Calculated properties

Compound	Space group	Theory	Average distance between Ga and its 10 nearest neighbours [Å]	Average distance between Al and its 10 nearest neighbours [Å]
Sc2Ta2Al3GaSi4	C2	DFT-PBE	2.835	2.823